{"formula": "ordered In₀.₂₅Al₀.₇₅P", "sg": "R3m", "case": "neutral indium-on-phosphorus antisite defect (site 1 of 4), 32-atom cell", "xc": "r²SCAN", "mean outward shift of the defect site's first shell of neighbours [Å]": 0.170, "largest shift of a host atom [Å]": 0.368}
{"formula": "AgSnBi", "sg": "R-3m", "case": "neutral tin vacancy, 24-atom cell", "xc": "r²SCAN", "mean outward shift of the defect site's first shell of neighbours [Å]": -0.167, "largest shift of a host atom [Å]": 0.312}
{"formula": "ordered InSe₀.₇₅S₀.₂₅", "sg": "Pm", "case": "neutral selenium vacancy (site 1 of 3), 32-atom cell", "xc": "r2SCAN+D3(BJ)", "mean outward shift of the defect site's first shell of neighbours [Å]": -0.318, "largest shift of a host atom [Å]": 0.416}
{"formula": "Ga₆Al₂NP₇", "sg": "Pm", "case": "neutral aluminum-on-phosphorus antisite defect (site 3 of 7), 32-atom cell", "xc": "r²SCAN", "mean outward shift of the defect site's first shell of neighbours [Å]": 0.131, "largest shift of a host atom [Å]": 0.164}